Calculations on ZrOSe (P2_13) with DFT (r2SCAN) yield a volume per atom of 17 Å^3/atom. Calculations on Ca2Au3In5 (Cmc2_1) with r2SCAN+rVV10 yield a bulk modulus K of 73 GPa. With DFT (PBEsol), we obtain for Mo2As3P (Cm) a volumetric mass density of 7.78 g/cm3, an E_compound − E_competing phases of 22 meV/atom and a DOS at the Fermi level of 0.28 per eV per atom. With DFT (r2SCAN), we obtain for Ca2Rh3P (P4132) a bulk modulus K of 134 GPa. With DFT (r2SCAN), we obtain for TaCuGe (Pnma) a bulk modulus K of 187 GPa. Calculations on SbCl3F2 (I-4) with hybrid DFT (HSE06) yield a minimum vertical separation between the two lowest conduction bands near the CBM (HSE06, up to 5 eV) of 0.99 eV and a limited electron m*_DOS (HSE06) of 0.76 mₑ. With hybrid DFT (HSE06), we obtain for alpha-Bi2Mo3O12 an ion-clamped dielectric constant of 4.40, a frequency of the lowest Γ-point optical mode of 30 cm-1 and a highest optical phonon frequency for q → 0 including the nonanalytic term of 1029 cm-1. With DFT (r2SCAN), we obtain for TaGe2 (P6_222) a hyperbolic bandwidth of 0.00 eV, a chroma of 2, a CIELAB lightness of 81, an a* of -2, a b* of 1 and a plasma energy (minimum over polarisation directions) of 3.79 eV. With DFT (r2SCAN), we obtain for Mn4RuAl5 (Pmmm) a heat of formation of -0.4 eV atom⁻¹. With r2SCAN+rVV10, we obtain for Cu2MgSnTe4 (I-42m) a LTC in the direction of easiest heat flow at 300 K from the phonon Boltzmann equation at the r2SCAN level of 6.43 W/(m·K) and an isotope effect P = κ_pure/κ_nat − 1 on the lattice thermal conductivity at 300 K in vdW-corrected r2SCAN of 1.66 %. With DFT (r2SCAN), we obtain for BaZnOSe (P6_3mc) a total magnetic moment per atom of 0.0 μB/atom. Calculations on GaSiO3 (I4_1/a) with r2SCAN0, of the electrons alone, at long wavelengths yield a refractive index of 1.612 and a birefringence δ of 0.013. Calculations on Y3Si5ON9 (Pbcm) (wavelength: 248, thickness: 2000, diameter: 50, bias: 3, gap: HSE06, bands: semilocal) with AMSET (on r2SCAN's bands) yield an electron drift mobility in the photodiode of 21.7 cm²/Vs and a mobility μ_p of holes in the photodiode material of 21.7 cm²/Vs. Calculations on CrZr2O6 (P-1) with r2SCAN+U yield a heat of formation of -3.1 eV atom⁻¹. Calculations on Y2ZrO5 (Pnma) with DFT (r2SCAN) yield a rigidity modulus of 64 GPa and a modulus of elasticity in tension of 165 GPa. Calculations on the (010) surface of Sr2Au5Zn5 (Pmmm) with DFT (r2SCAN) yield an E_surf of 0.9 J/m².